Compound & Space group & System & Theory & Result \\
\hline
K$_{2}$Ca$_{2}$SbBi & P4mm, tetragonal & - & DFT (PBEsol) & hole mass (harmonic mean over directions) 2.251 m_e; shear modulus (Hill average) 9.42 GPa; Young's modulus (Hill average) 24.25 GPa; elastic constant C11 37.50 GPa; elastic constant C12 4.23 GPa \\
TaNb$_{2}$VO$_{10}$ & Cm, monoclinic & at 2 GPa & DFT (PBEsol) & hole mass (harmonic mean over directions) 2.276 m_e \\